1. unsupported 8-cation-layer (101) slab cleaved from ferroelectric o-ZrO₂ (Pca21), P ∥ c, 3 NH₃(ads) per face, 37 Å² cell: LDA on r2SCAN+rVV10 geometries (remark: not checked against measurements; it may have no barrier to the lower form; sensitive to the arrangement of H; only metastable) vacuum level difference between the polar faces (positive minus negative) -1.05 eV